First-principles data

Task: estimate the LDA result for the (11-20) face of NiAs-type MgTe (space group P6_3/mmc, #194) (d_slab = 8.4 Å).
Answer: conduction band minimum below the vacuum level 4.27 eV

Q: What does r2SCAN give for Al3NbRu6Ti2 (space group P-3m1, #164)?
A: The cell length a is 4.304 Å, the unit-cell parameter c is 10.54 Å, the theoretical density is 8.601 g/cm³, the average nearest-neighbor distance ⟨dNN⟩ is 2.614 Å and the minimum atomic pair distance r_min is 2.598 Å.

Task: estimate the TM result for GeO3Zn ilmenite.
Answer: computed widest gap in the density of states around EF 2.642 eV and computed HOMO-LUMO energy gap ΔEHL 2.642 eV

Q: What does r2SCAN give for a freestanding sheet of Pt2SSe5V (space group Cm, #8) (2 monolayers)?
A: The net magnetic moment μ is 0.11 Bohr magnetons per atom.